Simulation summary

Within DFT (r2SCAN), the Sc-Ir-Ni compound Sc2IrNi3 (R-3m) is found to have a volume per atom of 14.2 Å^3/atom.
Within mBEEF, MgCdZn2Se4 (magnesium cadmium zinc selenide) (P-42m) is found to have a volume per atom of 25.5 Å^3/atom.
Within hybrid DFT (HSE06), CoNi2Ga (P4/mmm) (-3% uniaxial strain along [001]) (remark: doubtful) is found to have an E(ε) − E(0) of -29.02 meV atom⁻¹ and a σ (uniaxial, tension positive) of 0.181 GPa.
Mg6SO3Se2 (P1) (+2% biaxial strain in the (100) plane) was studied in DFT (r2SCAN), where its E(ε) − E(0) equals 6.267 meV atom⁻¹ and its mean biaxial stress (tension positive) equals 2.840 GPa.